| formula | space group | case | method | remark | result |
|---|---|---|---|---|---|
| Ni2InSb | Pmn21, orthorhombic | (100) surface, 5.7 Å film | r2SCAN | doubtful: it includes the strain energy of another functional's geometry | surface energy 1.16 J/m2 |
| ZrTe2 | P-3m1, trigonal | point defect I_Te, under +1% of biaxial strain in the (0001) plane, 25% I | PBE+D3(BJ) | - | density of states within about 0.4 eV of the Fermi level 0.470 states/eV per atom |
| PbCdSe2 | R-3m, rhombohedral | - | PBEsol | - | lattice constant a 4.155 Å; lattice constant c 20.26 Å |
| Ag2In3 | P-3m1, trigonal | (0001) surface, 11.7 Å film | r2SCAN | - | work function 4.27 eV |
| Sc2OSSe | P63mc, hexagonal | - | PBEsol | doubtful | mean electronic relative permittivity 9.617 |
| SrCaTi2O6 | Fm-3m | - | PBEsol+U | - | bulk modulus 180 GPa |
| 2H delafossite CuGaO2 | - | (10-10) surface, 5.1 Å film | PBEsol | doubtful: it includes the strain energy of another functional's geometry | surface energy 0.96 J/m2 |
| Cd6S5Se | P3m1, trigonal | point defect P_Se, 1 in 4 | r2SCAN | - | lattice constant a 4.174 Å; lattice constant c 20.54 Å; mean distance from the doped site to its 4 nearest neighbours 2.517 Å; change in volume per atom -0.521 % |